First-principles data

Calculations on the reaction Hf(NH2)Br* + H* → Hf(NH2)* + HBr* on Hf/N-terminated HfN(100) with harmonic transition-state theory on rev-vdW-DF2 (remark: this method missed its lab check on barriers; freeing the products takes more than this barrier; the path's real top is probably higher; probably too high; only an estimate, as no saddle converged; a reactant or product has no intact minimum) yield a log10 of the site-normalized forward rate constant in s⁻¹ at unit coverages, 200 °C of -22.3, a log10 of the site-normalized forward rate constant in s⁻¹ at unit coverages, 300 °C of -15.9 and a log10 of the site-normalized forward rate constant in s⁻¹ at unit coverages, 400 °C of -11.3. With r²SCAN+rVV10, we obtain for a top Ga atom (originally bonded to 3 N and 2 Cl) carrying 2 CF3COO (the surface has 2 Cl fewer) on GaN(0001), with three Cl for every four top Ga atoms (1.05 nm² cell) (remark: a state may be metastable; the polar slab has an unscreened field) a Bader atomic charge of Ga of 1.85 e, a net Bader charge of all ligands of -1.43 e, an outward atomic displacement of Ga of 3.18 Å, a bond length from the Ga atom to its nearest bonded surface atom of 2.22 Å and a number of bonds still linking the Ga atom to the surface of 1. Calculations on the metal atom (of those within 4 Å) whose 1s level changes most at interstitial H (charge +1) in amorphous mixed oxide of indium, gallium and zinc in the atomic proportions 2:1:3 with HSE06 ΔSCF on r²SCAN geometries (remark: not checked against measurements; a learned potential made the glass; without the cell's charged background, about 0.2 eV higher per unit of positive charge; most sites include a lasting rearrangement of the glass) yield a Zn 2p BE shift vs. the defect-free film's Zn mean (average of 13 Zn sites) of 0.18 eV, a Zn 2p CLS (min. of 13 Zn sites, site BE minus average Zn BE in the defect-free film) of -0.04 eV, a XPS binding-energy shift of Zn 2p from the zinc average in the defect-free film (highest value among 13 sites where the probed atom is Zn) of 0.62 eV, a site-averaged Zn 2p CLS in 4-fold oxygen coordination (9 sites, site BE minus mean Zn BE in the defect-free film) of 0.22 eV and a site-averaged Zn 2p CLS in 5-fold oxygen coordination (4 sites, site BE minus mean Zn BE in the defect-free film) of 0.09 eV. With DFT-HSE06, we obtain for V_O–V_O in corundum (aluminum(III) oxide) (net spin 1 μB at charge +3 and 0 μB at charge +2) (remark: one charge is never the lowest (negative U); a lower electronic state was found; the pair isn't bound at some charges; such values missed their lab check) an emission linewidth at 0 K for electron capture by the +3 charge state of 0.70 eV and an emission FWHM at 0 K for hole capture in charge state +2 of 0.71 eV. Calculations on the aqueous oxidation of the Si-H bond of Si-H at a corner of a ten-atom cage cut from silicon and capped with H, as on a (111) face (a cluster model of silicon) by H2O2 with HF (3 further explicit waters, etchant at 1 mol/L, its parts already together, one-step oxidation) with r²SCAN-D4/SMD//B3LYP-D4 (remark: this method missed its lab check) yield a G_rel of the reactant complex (RC) at 25 °C, with the infinitely separated reactants set to zero of 28.0 kJ mol⁻¹, a relative Gibbs free energy of the TS (separated reactants = 0, 25 °C, forms Si-O and H-O, breaks Si-H and O-O, transfers 4 H) of 103.0 kJ mol⁻¹ and a G(product complex) − G(separated reactants) at 25 °C of -384.9 kJ mol⁻¹. Calculations on zinc impurity at the CSL Σ9 (114)[1-10] symmetric tilt boundary in fcc copper (one solute atom per 1.08 nm²) with DFT-PBEsol (remark: the same calculation in r2SCAN missed its lab check) yield a segregation energy at the preferred site with respect to the substitutional position in bulk Cu (negative = exothermic) of -0.09 eV. With PBEsol ΔSCF on r²SCAN+rVV10 geometries, we obtain for a B atom (bonded to 3 Cl, and to O of the surface) of intact adsorbed BCl3 on amorphous Si2N2O terminated with 1.7 NH2, 3.4 OH and 3.4 NH per nm² (coverage 0.85 per nm²) (remark: not checked against measurements; one small patch, and a learned potential made the glass; the surface is metastable, as it has a lower form; a bond of the surface opens) a XPS chemical shift of B 1s vs. B bonded to 3 Cl in BCl3(g) of -2.81 eV. With PBEsol (partly with r²SCAN force constants) + T-matrix and Boltzmann transport, we obtain for Cr on Mg's site in MgO (Fm-3m) (neutral, 4 unpaired electrons, 1e20 defects/cm³) (remark: the same calculation in r2SCAN missed its lab check; leaves out scattering by the defect's spin or reorientation; may not be converged in the phonon mesh; sensitive to a small gap between the defect's levels) a relative reduction in κph (300 K) of 19 % and a Δ(1/κ) at room temperature of 4.3 m K/kW. With DFT-HSE06, we obtain for Ru on Ba's site in rhombohedral BaTiO3 (R3m) a ZPL energy for electron capture by the +2 charge state of 2.24 eV, a lattice reorganization energy λ (e⁻ capture, initial q = +2) of 1.06 eV, an average phonon energy ⟨ħω⟩ for electron trapping at a defect of charge +2 of 66 meV, a lower-bound Huang-Rhys factor for capture of an electron by the defect with charge +2 of 16.1, a classical energy barrier to non-radiative electron capture by the defect in charge state +2 of 0.33 eV and a PL peak position for radiative electron capture by the +2 charge state of 1.18 eV. Calculations on the reaction P=O + H2 → P(H)-OH of one molecule with one P=O bond in BPSG with an atomic ratio B:P:Si = 3:2:14 (modeled as Si28B6P4O75) (at one 1.45 Å bond picked for a low product, with the attacked P bonded to 4 O, and the double bond's O to 1 P) with PBE0-D3(BJ) on r²SCAN+rVV10 geometries (remark: not checked against measurements; the glass is a bond-switching model) yield an energy of the pre-reaction complex relative to the gas-phase molecule and the bare glass of 0.33 eV. Calculations on the second transition state in the aqueous cleavage of the Hf-O bond of Hf(OH)3-OY(OH)2(H2O) (a cluster model of doped or mixed HfO2) by F⁻ (3 further explicit waters, etchant at 1 mol/L, a path on which the metal first binds the new group; at this point: Hf-O breaks) with B3LYP-D4/C-PCM yield a magnitude of the imaginary vibrational frequency of 78 1/cm. Calculations on the point defect Au_i in bixbyite lanthanum sesquioxide with G0W0@r²SCAN + r²SCAN relaxation energies (remark: a lower state may be missing; spin-orbit coupling matters here, and is left out; less sure for a partly filled d or f shell; r2SCAN misplaces the host's 4f levels; the carriers may be the host's own; the host's gap may be too narrow; the guest may have taken a host atom's site; not converged with the cell's size; not checked against measurements) yield a (+/−) thermodynamic transition level above the valence band edge of 3.18 eV. Calculations on Si_In–O_i in bixbyite diindium trioxide (charge +1, C1 symmetry, local vibrational mode: the 3rd highest of 5 found about its light atoms, mainly a stretch of O-Si) with DFT-r2SCAN yield a tilt of the defect Si atom's oscillation direction away from ⟨110⟩ of 10 deg. Calculations on Ge on Si's site next to a vacancy of C in 4H-SiC (P63mc) (on the hexagonal site of Si and the quasi-cubic site of C, net spin 1 μB at charge -1 and 0 μB at charge -2) with HISS yield a configuration coordinate displacement ΔQ for the -1/-2 transition of 3.08 amu^½ Å and a max. atomic displacement, -1/-2 of 0.42 Å. Calculations on W on Hf's site in HfO2 (Pca21) (charge 0, spin 1, about C1 symmetry, nucleus: Hf with 7 O at 2.03 to 2.25 Å, 3.48 Å from the atom with the most spin) with DD-PBE0 on HSE06 geometries (remark: hardly checked against measurements for such a metal; the electron may be partly the host's own; the isotropic part lacks core polarization) yield a ¹⁷⁷Hf isotropic hyperfine parameter a_iso of 7.05 MHz and a ¹⁷⁷Hf dipolar HFC A_dip (A∥ = A_iso + 2A_dip) of 0.33 MHz. Calculations on gaseous In(SiCl3)Cl2 (name: dichloro(trichlorosilyl)indium) with binary-encounter-Bethe (BEB) theory on G0W0 levels//ωB97X-D3(BJ) (remark: not checked against measurements) yield a Maxwellian-averaged ionization rate coefficient at an electron temperature of 2 eV of 4e-16 m³/s, a Maxwellian-averaged ionization rate coefficient at an electron temperature of 3 eV of 4e-15 m³/s, a Maxwellian-averaged ionization rate coefficient at an electron temperature of 5 eV of 2.9e-14 m³/s and a Maxwellian-averaged ionization rate coefficient at an electron temperature of 10 eV of 1.6e-13 m³/s. With DFT-HSE06, we obtain for Si_Hf–V_O in ordered Hf0.5Zr0.5O2 (Pc) (on the O site with 2 Hf + 1 Zr neighbours at a mean 2.11 Å, net spin 0 μB at charge +2 and 1 μB at charge +1) (remark: one charge is never the lowest (negative U); the host also self-traps holes; such barriers missed their lab check, and real ones can be far lower) a classical hole capture barrier at charge +1 from the configuration coordinate diagram of 2.41 eV and a Marcus barrier for hole capture in charge state +1 of 1.87 eV. Calculations on Ag_Zn–S_O in wurtzite zinc monoxide (P6_3mc) (in its lowest form at each charge) with DD-r²SCAN (remark: not checked against measurements) yield a minimum eigenvalue of the elastic dipole tensor P(q = -1), electron chemical potential at the VBM (positive for a defect that expands the host) of 15.3 eV, a second-largest principal value of the elastic dipole tensor Pij at q = -1 with the Fermi level at the valence band edge (positive sign for expansion) of 16.8 eV and a P_max(q = -1, EF = E_VBM), largest eigenvalue of the elastic dipole tensor (positive = expansion) of 17.4 eV. With RPBE on rescaled r²SCAN geometries, we obtain for a free-standing 0.87 nm thick (111) film of TiSi2 (Fddd) (with a the shortest axis and c the longest, 14 atomic layers, both faces Si-terminated and cut 0.28 Å above the next Si layer, with 4.4 H atoms/nm² adsorbed in an ordered layer on the top face, 300 K, current along [10-1]) (remark: not checked against measurements; for the clean film: partly reconstructed from the ideal cut) a G_bal/G_bal,clean along the same crystal direction of 0.849. With RPBE//rev-vdW-DF2, we obtain for the reaction CH3C(CH3)N* → CH3CCH3* + N* on Al-terminated Ni2Al3(10-11) an activation barrier relative to the adsorbed reactant of 0.75 eV. With DFT-r2SCAN, we obtain for niobium monoarsenide (I4_1md) (NbAs-type structure) a Bader atomic charge on As, site with 6 Nb neighbours of -1.09 e and a Bader atomic charge on Nb, site with 6 As neighbours of 1.09 e. With PBEsol (partly with r²SCAN force constants) + T-matrix and Boltzmann transport, we obtain for the point defect H_Se in cubic zinc monoselenide (charge +1, H relaxed off the site, no free-carrier scattering) (remark: the same calculation in r2SCAN missed its lab check on dopants that give free carriers; the defect's scattering is probably a little low) a critical defect concentration for a 10% drop in κL at room temperature of 7e+18 cm⁻³ and a critical defect concentration for a 50% drop in κL at room temperature of 1e+20 cm⁻³. Calculations on H_i defect in amorphous In-Ge oxide, cation ratio In:Ge = 5:1 (charge -1, as a hydroxyl whose O is bonded to In at 2.22 Å, In at 2.27 Å, In at 2.32 Å, with the next O 1.55 Å from H) with DFT-r2SCAN (remark: a learned potential made the glass; this method's wavenumbers just missed their lab check) yield a harmonic O-H stretching frequency of 2902 1/cm, an interatomic distance of the O–H bond of 1.005 Å and a Bader charge on H of 0.62 e. With binary-encounter-Bethe (BEB) theory on G0W0 levels//ωB97X-D3(BJ), we obtain for gaseous SnMe3(dmae) (name: (2-dimethylaminoethoxo)trimethyltin) (remark: this method missed its lab check) a maximum total EI cross section of 30.0 Å². With DFT-r2SCAN, we obtain for an In atom (with a share of the trapped electrons; neighbours O at 2.17, 2.19, 2.20, 2.27 and 2.38 Å; nearest metal Zn at 2.71 Å; 2.01 Å from the defect) at an O vacancy holding one H (charge -1; as H on metal; the missing O was bonded to 1 In, 1 Ga and 2 Zn; nearest metals Ga at 1.5 Å, Zn at 1.9 Å, In at 2.0 Å, Zn at 2.7 Å and Zn at 2.8 Å) in amorphous mixed oxide of indium, gallium and zinc in the atomic proportions 5:1:6 (remark: such values missed their lab check, which had only other elements; a learned potential made the glass; it may ionize in a larger cell; metals trap two of the electrons, and in HSE06 such forms are almost never as stable as charge +1) a ¹¹⁵In quadrupolar coupling constant C_Q of -197 MHz and an electric-field-gradient (EFG) asymmetry η of 0.69. Calculations on the point defect Y_Zr in tetragonal zirconium(IV) oxide with DFT-HSE06 (remark: not checked against measurements) yield a highest thermodynamically stable charge state of 1 e and a minimum stable charge state of -1 e. Calculations on Fe migration by the vacancy mechanism in ScAl (Pm-3m) (on Al's site, paired with a vacancy of Al) with PBEsol on r²SCAN geometries yield a transition-state iron magnetic moment of 0.82 Bohr magnetons. With G0W0@ωB97X-D3(BJ)//ωB97X-D3(BJ), we obtain for gaseous Hf(MeCp)2Me (name: methylbis(methylcyclopentadienyl)hafnium) (remark: not checked against measurements) an EB of occupied level 1 (numbered from the HOMO, degenerate levels grouped) of 5.4 eV, an EB of occupied level 2 (numbered from the HOMO, degenerate levels grouped) of 8.4 eV, an EB of occupied level 3 (numbered from the HOMO, degenerate levels grouped) of 8.6 eV, an EB of occupied level 4 (numbered from the HOMO, degenerate levels grouped) of 8.9 eV, an EB of occupied level 5 (numbered from the HOMO, degenerate levels grouped) of 9.1 eV and an EB of occupied level 6 (numbered from the HOMO, degenerate levels grouped) of 12.5 eV. Calculations on hydrogen interstitial defect in amorphous In-W-Zn oxide of metal composition In:W:Zn = 3:1:2 (charge -1, with H bonded to Zn at 1.64 Å, In at 2.06 Å, and 2.63 Å from the nearest O) with DFT-r2SCAN (remark: a learned potential made the glass; this method's wavenumbers just missed their lab check) yield a highest-frequency H vibrational mode (harmonic) of 1474 1/cm and a Bader charge on H of -0.41 e. Calculations on H⁺ dissociation from aqueous [Ru(C3H2O4)2(H2O)2]⁻ to form [Ru(C3H2O4)2(OH)(H2O)]²⁻ (ligand, in any protonation state: malonate) with PBE0-D3(BJ)/SMD//B3LYP-D4 with 12 explicit outer waters (remark: the same calculation in ωB97M-V/SMD missed its lab check; the method's mean absolute error on like measurements is 2.2 log units) yield a pK_a at 25 °C of 7.3. With rev-vdW-DF2, we obtain for C2H2* on Al/Co-terminated CoAl(110) precovered with 4.4 AlCl/nm² (0.91 nm² cell) a nearest surface Co distance from adsorbate C of 2.03 Å, a nearest surface Al distance from adsorbate C of 2.05 Å, a carbon–hydrogen bond length in the adsorbate of 1.10 Å and a C–C bond length in the adsorbate of 1.37 Å. Calculations on C bound to the Hf vacancy in hafnium diboride (P6/mmm) with PBEsol on rescaled r²SCAN geometries (remark: not checked against measurements) yield a log₁₀ cv for 50% C trapping at 100 °C (cv in vacancies per host atom) of -26.2, a log₁₀ cv for 50% C trapping at 400 °C (cv in vacancies per host atom) of -15.2 and a log₁₀ cv for 50% C trapping at 800 °C (cv in vacancies per host atom) of -10.2.